{"compound": "amorphous SiO2 with 1.4 free OH per nm²", "system": "etch step (*O)3Si(OH) + HCl(g) → (*O)2SiCl(OH) + *OH (HCl breaking the Si-O back bond), at the Si that starts bonded to O at 1.62, O at 1.63, O at 1.65 and O at 1.66 Å, whose 1.66 Å bond breaks, 1.45 nm² cell", "method": "HSE06-D3(BJ)//r²SCAN+rVV10", "remark": "r2SCAN+rVV10 missed its lab check on barriers; one patch of a glass that a learned potential made; one site of one small amorphous model; the surface is metastable, as it has a lower form", "activation barrier (from the adsorbed state) [eV]": 0.84, "transition-state energy (relative to the separated reactants) [eV]": 0.45, "reverse barrier [eV]": 1.92}
{"compound": "Ge(110), with one F on each top Ge atom", "system": "etch step (*Ge)(*GeF)2GeF + H2O(g) → (*Ge)(*GeF)GeF(OH) + *GeHF (H2O breaking the Ge-Ge chain bond), 1.36 nm² cell", "method": "r²SCAN+rVV10", "remark": "this method missed its lab check on barriers", "activation barrier (from the adsorbed state) [eV]": 1.65, "transition-state energy (relative to the separated reactants) [eV]": 1.03, "reverse barrier [eV]": 0.73}